First-principles data

Compound	Case	Theory	Remark	Result
amorphous In-Ga-Zn-O (In:Ga:Zn = 10:1:1)	H atom (neighbours In at 1.82 Å (which has 4 O), Zn at 2.16 Å (4 O); nearest O at 2.61 and 2.64 Å) at interstitial H (charge -1; as H on metal; nearest metals In at 1.8 Å, Zn at 2.2 Å, In at 2.8 Å, In at 3.2 Å and In at 3.2 Å)	LAK on r²SCAN geometries	such values missed their lab check, which had only other elements; a learned potential made the glass; usually not the lowest form at this charge; includes a lasting rearrangement of the glass	quadrupole coupling C_Q of ²H 0.050 MHz; field-gradient asymmetry η 0.15
H* on Al/Sc-terminated Al₃Sc(111) bearing 10.3 H* per nm²	supercell area of 2.03 nm²	r²SCAN+rVV10//rev-vdW-DF2	the same calculation in rev-vdW-DF2 missed its lab check on clean surfaces; the clean surface's cell may differ in width	change in adsorption energy from the clean surface (positive if weaker) 0.43 eV
α-SiO₂ (quartz) (101̄0) with 7.6 vicinal Si–OH per nm²	etch step (*O)Si(OH)3 + H2O(g) → *OH + Si(OH)4(g) (H2O breaking the last Si-O back bond, with a neighbouring group of the surface as the proton's relay; once the site has reacted with 2 H2O), cell area 1.31 nm²	HSE06-D3(BJ)//r²SCAN+rVV10	not checked against measurements	adsorption energy before reaction (negative if bound) -0.77 eV; reaction energy (from the separated reactants to the separated products) 0.89 eV; reaction energy (from the separated reactants to the separated products, at the best site found) 0.82 eV; reaction energy (from the separated reactants to the adsorbed products, before desorption) -0.25 eV; desorption energy of the gaseous product 1.14 eV
tetragonal rutile SnO₂	substitutional cobalt on the tin site, overall spin moment 2 μB when the defect charge is +1, 1 μB when it is 0	HISS	the spin is unsure; this method missed its lab check	transition level above valence band (+1/0) 0.99 eV; transition level below conduction band (+1/0) 3.06 eV
gas-phase reaction SiCl(NH₂)₃ + NH₃ → Si(NH₂)₄ + HCl	-	transition-state theory with Eckart tunneling on ωB97M-V//ωB97X-D3(BJ)	this method missed its lab check on rates	log10 of the reaction probability per collision (100 °C, high-pressure limit) -8.9; log10 of the reaction probability per collision (200 °C, high-pressure limit) -8.1; log10 of the reaction probability per collision (300 °C, high-pressure limit) -7.6; log10 of the reaction probability per collision (400 °C, high-pressure limit) -7.2
a Ga vacancy near the interface of Al2O3 on In0.5Ga0.5As(110)	1.0 Å into the In0.5Ga0.5As from interface 1, the upper (110) face of In0.5Ga0.5As against Al2O3, at a site bonded to 3 As + 1 O	HSE	one site in one model; one charge is only metastable; the defect moves or rebonds away from this site; includes a wider rearrangement of the stack; not converged with the cell's size; this method missed its lab check; includes rebonding	mass-weighted displacement ΔQ between the charge states (+1/0) 38.3 amu^½ Å
the reaction H2* + I* → HI* + H* on Mo(321) precovered with 6.3 I per nm²	1.11 nm² cell	RPBE//rev-vdW-DF2	not checked against measurements; an adsorbed state may be short-lived	reaction energy (each species adsorbed separately) 0.83 eV
NH₂/NH-terminated β-Si₃N₄(0001) with 6.0 NH₂ nm⁻² and 6.0 NH nm⁻²	C atom (bonded to 3 H and C; one of 8 alike) of intact adsorbed Ti(OiPr)4, adsorbate coverage of 0.67 per nm²	r²SCAN ΔSCF on r²SCAN+rVV10 geometries	not checked against measurements	initial-state part of the C 1s shift (relative to C bonded to 3 H and C in gaseous Ti(OiPr)4) -0.46 eV
Si₃₀C₁₀O₅₅H₃₀ supercell representing OSG (SiCOH) with 1 terminal methyl per 3 Si	reaction Si-CH3 + CH3OH → Si-OCH3 + CH4 of one molecule with one Si-CH3 bond, single site chosen for a low-energy transition state: bond length 1.84 Å, Si under attack with 3 O and 1 C neighbors, departing C with 3 H and 1 Si neighbors and angles to the bond of 110°, 111° and 112°	PBE0-D3(BJ) on r²SCAN+rVV10 geometries	the same calculation in r2SCAN+rVV10 missed its lab check on reaction energies; the glass is a bond-switching model	reaction energy (from the free gas and the empty glass, with the by-product removed to the gas, negative if favourable) -1.25 eV
SiO₂/GaN structure with polar interfaces	O vacancy (charge +2; 1.3 Å into the amorphous SiO2 from the interface at the N face (000-1) of GaN; nearest its centre are O at 1.8 Å, Si at 2.1 Å and O at 2.2 Å) in a stack	PBEsol on HSE06 geometries	atoms' shifts narrowly missed their lab check; one small model of the interface; includes a wider rearrangement of the stack	initial-state Ga 2p binding-energy shift caused by the defect (one atom 3.2 Å from the defect's centre) 0.73 eV; initial-state Ga 2p binding-energy shift caused by the defect (one atom 3.3 Å from the defect's centre) 0.90 eV; initial-state Ga 2p binding-energy shift caused by the defect (one atom 3.4 Å from the defect's centre) 1.75 eV; initial-state O 1s binding-energy shift caused by the defect (one atom 3.6 Å from the defect's centre) 0.79 eV; initial-state Ga 2p binding-energy shift caused by the defect (one atom 3.6 Å from the defect's centre) 0.91 eV
amorphous In-Ga-Zn oxide (In:Ga:Zn = 1:3:6)	O atom (bonded to 2 In and 1 Ga; 3.08 Å from the defect) at an O vacancy holding one H (charge -1; as H on metal; the missing O was bonded to 1 In, 1 Ga and 2 Zn; nearest metals Zn at 1.5 Å, Ga at 1.7 Å, Zn at 2.0 Å, In at 2.6 Å and Ga at 3.5 Å)	r²SCAN	not checked against measurements; a learned potential made the glass; metals trap two of the electrons, and in HSE06 such forms are almost never as stable as charge +1; without the cell's charged background, about 0.2 eV higher per unit of positive charge; with the core hole its sign may differ	initial-state O 1s binding-energy shift (relative to its element's mean in the defect-free film) -0.28 eV; initial-state O 1s binding-energy shift (relative to the same atom without the defect) -0.03 eV
cation-codoped polar orthorhombic HfO₂ containing Ba (3.12% of cation sites) and Ta (6.25% of cation sites)	cell relaxed to zero stress, single Hf₂₉Ta₂BaO₆₄ SQS, all units switched together through Pbcm, oxygen penetrating the cation planes	LDA	not checked against measurements	switching barrier 144.0 meV per formula unit; energy of the reversed state relative to the start, with the dopants left in place 0.2 meV per formula unit; spontaneous polarization (half the charge switched along c) 66.7 μC/cm²
oxygen interstitial (O_i) in amorphous In-Ga oxide with In:Ga = 1:5	at a site where it rests at charge 0 as a peroxide ion, with O bonded to Ga at 1.86 Å, Ga at 2.35 Å, and O bonded to Ga at 2.04 Å, Ga at 2.19 Å, In at 2.32 Å	HISS	a learned potential made the glass; not checked against measurements, and a related check on crystals missed; a single hole may be bound too weakly; one site in one model; includes a lasting rearrangement of the glass	transition level below conduction band (0/-1) 1.35 eV; transition level below conduction band (-1/-2) 2.33 eV; transition level above valence band (0/-1) 2.92 eV; transition level above valence band (-1/-2) 1.94 eV
O + SiCl(CH₃)₃ → OH + SiCl(CH₂)(CH₃)₂ (abstraction, gas phase)	-	PBE0-D3(BJ)//ωB97X-D3(BJ)	the same calculation in ωB97M-V missed its lab check on activation energies	activation enthalpy at 298 K (from separated reactants, triplet path) 1.8 kJ/mol
4H-SiC	complex of substitutional boron on the silicon site and substitutional vanadium on the silicon site, 4H polytype, charge 0, on the Si site with 4 C at 1.89 to 1.90 Å and the Si site with 4 C at 1.88 to 1.89 Å, atom: V with 4 C at 1.90 to 1.96 Å, part of the defect	HSE06 ΔSCF on r²SCAN geometries	such values missed their lab check, which had only other elements	core-level V 2p binding-energy shift (relative to vanadium (V, which isn't a vacancy) on Si's site at charge +1) -0.47 eV
Ti_3 cluster on the clean AlN(101̄0) surface	lowest-lying isomer found, unreacted with the support	r²SCAN+rVV10	this method missed its lab check; the intact adatom is only metastable; its magnetic state differs between methods; the flat form isn't level	binding energy per atom against isolated adatoms (positive if bound) 0.29 eV
monoclinic HfO₂(001) after fluorination, with 7.6 F atoms/nm² in bridge sites	surface Hf atom (bonded to 4 O, 2 F and H; 1.1 Å below the adsorbate-free surface's top heavy atom) beside intact adsorbed B2H6, adsorbate coverage of 0.95 per nm²	r²SCAN ΔSCF on r²SCAN+rVV10 geometries	its lab check passed, but had no case like this; one of several forms of this termination; the surface is metastable, as it has a lower form; its calibration, in a metal, may not carry over; at best metastable, as a reacted form is lower; less sure for a transition metal in a compound	core-level Hf 4f7/2 binding energy (from the vacuum level of the adsorbate-free surface, calibrated to one measured line) 22.72 eV
aqueous cleavage of the Si-Si bond of SiH(OSiH3)(SiH3)-SiH3 (a cluster model of silicon's native oxide) by HF2⁻ with NH4⁺	reactants plus 3 explicit H2O, preformed etchant complex conc. 1 M, associative mechanism	ωB97M-V/SMD//B3LYP-D4	this method missed its lab check	Gibbs energy of the reactant complex relative to the separated reactants (25 °C) 34.2 kJ/mol; Gibbs energy of the first transition state relative to the separated reactants (Si-F forms and 2 H transfers, 25 °C) 47.5 kJ/mol; Gibbs energy of the first intermediate relative to the separated reactants (adduct, 25 °C) 38.0 kJ/mol; Gibbs energy of the second transition state relative to the separated reactants (Si-Si breaks, 25 °C) 79.9 kJ/mol; Gibbs energy of the second intermediate relative to the separated reactants (with the bond broken and a new group on the center, 25 °C) 67.1 kJ/mol; Gibbs energy of the third transition state relative to the separated reactants (Si-F forms and 3 H transfers, 25 °C) 76.3 kJ/mol
Ge	titanium on a lattice site	r²SCAN with HSE06 band edges	an unsure finite-size correction; this method missed its lab check on levels	zero phonon line (hole capture at charge -1) 0.55 eV; relaxation energy (hole capture at charge -1) 0.02 eV; emission width at 300 K (hole capture at charge -1) 0.08 eV
*CH₂CH + *O → *CH₂C + *OH on Rh(100)	-	RPBE//rev-vdW-DF2	-	activation barrier from the separately adsorbed reactants 0.88 eV
gas-phase abstraction Sc(MeCp)3 + OH → Sc(cyclo[C(CH2)CHCHCHCH])(MeCp)2 + H2O	-	r²SCAN-D4//ωB97X-D3(BJ)	the same calculation in ωB97M-V missed its lab check on transition metals' reaction enthalpies	reaction enthalpy at 298 K -153.3 kJ/mol
GaAs(100)-(2×2), ending in As-S pairs	recoil ejection of As from the surface, kick along the outward normal to the As atom, which has 2 As-Ga and 1 As-S bonds to the surface and is outermost, 1.28 nm² cell at 0 K	r²SCAN	not checked against measurements	frozen-atom removal energy (to take neutral As far away with every atom frozen) 5.08 eV
the gas-phase dissociative electron attachment e⁻ + AsH(OiPr)2 → As(OiPr)2 + H⁻	-	r²SCAN-D4//ωB97X-D3(BJ)	not checked against measurements	thermochemical threshold energy at 0 K 2.13 eV
layered hexagonal AlN doped with 33.3 cat% Y, held flat	epitaxially strained to the (0001) plane of the wurtzite phase at -1% biaxial strain, single Al₃₂Y₁₆N₄₈ SQS	LDA	not checked against measurements	energy relative to the wurtzite film 365.4 meV per formula unit